Simulation summary

HISS predicts that a (10-10)-oriented AlZr6As2 surface (P-62m) (thickness t = 19.0 Å) has a calculated electronic band gap of 0.00 eV.
MACE-MPA-0+D3(BJ) (machine-learned potential) gives InRuI6 (C2) a ΔEf of -0.65 eV atom⁻¹.
LDA gives the (110) surface of Zr3Ti2N5 (I4/mmm) (8.9 Å film) a D(E) averaged from about 0.2 eV below to about 0.2 eV above EF of 0.429 states/eV per atom.
HSE06 gives Ca3Ag2Ga (P4/mmm) a D(E) averaged from about 0.4 eV below to about 0.4 eV above EF of 0.481 states/eV per atom.